{"compound": "gaseous PdO(OH)⁺", "system": "triplet, cation of: hydroxooxopalladium", "method": "B2GP-PLYP-D3(BJ)//ωB97X-D3(BJ)", "remark": "the singlet is spin-contaminated, so the true gap may differ much", "S–T gap E_singlet − E_triplet (without ZPVE) [eV]": 0.28}
{"compound": "the gas-phase reaction WF2Cl4 → WF2Cl3 + Cl", "method": "ωB97M-V//PBE0-D3(BJ)", "bond dissociation enthalpy (BDE) at 298 K [kJ mol⁻¹]": 214.4, "ΔG_rxn at 298 K and 1 bar [kJ mol⁻¹]": 168, "ΔG_rxn at 500 K and 1 bar [kJ mol⁻¹]": 137, "ΔG_rxn at 700 K and 1 bar [kJ mol⁻¹]": 105}
{"compound": "gas-phase oxygen transfer Rh(acac) + N2O → RhO(acac) + N2", "system": "acac: acetylacetonate", "method": "ωB97X-D3(BJ)", "N–O interatomic distance for the bond undergoing reaction in the second reactant [Å]": 1.18, "Mayer bond order (MBO) of the reactive N–O bond in the second reactant": 1.74, "q(N) (Hirshfeld, reacting atom of reactant 2) [e]": 0.22}
{"compound": "titanium", "space_group": "P6_3/mmc, no. 194", "system": "vacancy-trapped carbon, C next to 6 Ti", "method": "r²SCAN", "remark": "not checked against measurements; a site further from the vacancy may bind it more", "ZPE-uncorrected E_bind(C_i–vacancy) with attraction taken as positive [eV]": -0.02, "Eb of interstitial C to the vacancy (with ZPE, Eb > 0 for attraction) [eV]": -0.02}
{"compound": "bilayer of WSSe (Se-W-S from the bottom) on MoSSe (S-Mo-Se from the bottom) in AbA CaC stacking", "system": "sites lettered from the bottom, anions in capitals, strained to a common lattice", "method": "HSE06 on r²SCAN+rVV10 geometries", "remark": "not checked against measurements", "theoretical band gap Eg [eV]": 1.78}
{"compound": "amorphous SiBCN with 8 at.% H (Si28B24N54C8H10 model)", "system": "reaction B-C + NH3 → B-NH2 + H-C of one molecule with one B-C bond, at one 1.55 Å bond picked as typical, with the attacked B bonded to 2 N and 1 C, and the leaving C to 2 B and 2 Si at angles of 99°, 111° and 118° to the bond", "method": "transition-state theory on r²SCAN+rVV10", "remark": "not checked against measurements; the glass is a bond-switching model; other bonds change too; this glass's gap and easiest reactions may be those of defects; may be several orders of magnitude too high; includes the molecule's move from another atom, where it may react more easily; no tunnelling or back reaction", "intrinsic rate constant at 25 °C with the molecule in place at the bond (log10 of the value in s⁻¹)": -33.3}
{"compound": "the gas-phase reaction Hf(CH3O)3Cp + Si(OH)(CH3)(OSiH3)2 → Hf(OSi(CH3)(OSiH3)2)(CH3O)3 + CpH", "system": "second reactant: a molecular model of a silanol beside a methyl; surface modeled: a low-k organosilicate", "method": "r²SCAN-D4//ωB97X-D3(BJ)", "remark": "not checked against measurements", "ΔH_rxn at 298 K [kJ mol⁻¹]": -22.2}
{"compound": "bare W(110)", "system": "C atom (in C2H6N; bonded to 3 H and N; one of 2 alike) of the adsorbed product of the step Hf(NMe2)4 → Hf(NMe2)3* + NMe2*, coverage 0.88 per nm²", "method": "RPBE ΔSCF on r²SCAN+rVV10 geometries", "remark": "not checked against measurements; the product may have lower forms", "C 1s XPS chemical shift vs. C bonded to 3 H and N in tetrakis(dimethylamido)hafnium vapor with the work function of the adsorbate-free surface added [eV]": -0.92}